Calculated properties

crystal  space group  theory  remark  top zone-centre optical mode [cm⁻¹]
σ-Ni2P2O7  -  r2SCAN+U  without LO-TO splitting  1218
tetragonal Nb5Te4  I4/m, No. 87  r2SCAN meta-GGA  has imaginary modes; without LO-TO splitting  242
monoclinic Sr2NiSe2O6Cl2  P21/c, No. 14  r2SCAN+U  without LO-TO splitting  841
orthorhombic WSrON2  Pmc21, No. 26  r2SCAN meta-GGA  has imaginary modes; without LO-TO splitting  1026